{"formula": "hafnium tungstate", "sg": "No. 164", "xc": "rev-vdW-DF2", "CBM effective mass [m₀]": 0.83}
{"formula": "Ga2BN3", "sg": "No. 44", "xc": "PBEsol", "CBM effective mass [m₀]": 0.29}
{"formula": "CaPdO3", "sg": "P63mc", "case": "on the lattice of CaNiO3", "xc": "PBEsol", "CBM effective mass [m₀]": 1.11}
{"formula": "ZrTiPt2Si2", "sg": "No. 160", "xc": "r²SCAN", "CBM effective mass [m₀]": 0.48}
{"formula": "BaSiO3", "sg": "P212121", "case": "-3.6% biaxial strain in the (100) plane", "xc": "r²SCAN", "CBM effective mass [m₀]": 0.43}
{"formula": "C10H8Br2Cl2N2Pt", "sg": "P-1", "xc": "r²SCAN+D3(BJ)", "CBM effective mass [m₀]": 3.25}
{"formula": "Fr2NiH4", "sg": "No. 139", "case": "on the lattice of Fr2PtH4", "xc": "r²SCAN", "CBM effective mass [m₀]": 0.53}
{"formula": "NaAgO2", "sg": "No. 47", "xc": "r²SCAN", "CBM effective mass [m₀]": 0.59}
{"formula": "fluorine", "sg": "No. 69", "xc": "rev-vdW-DF2", "CBM effective mass [m₀]": 1.58}
{"formula": "orthorhombic ZnSiN2", "sg": "Pna21", "case": "+4.5% shear strain between [001] and [100]", "xc": "r²SCAN", "CBM effective mass [m₀]": 0.34}
{"formula": "C8H6Se2", "sg": "P21/c", "case": "at 3 GPa", "xc": "MGGAC", "remark": "doubtful", "CBM effective mass [m₀]": 1.78}
{"formula": "Pb3CdSSe3", "sg": "Imm2", "case": "+2% uniaxial strain along [100], other dimensions held", "xc": "HSE06", "CBM effective mass [m₀]": 0.18}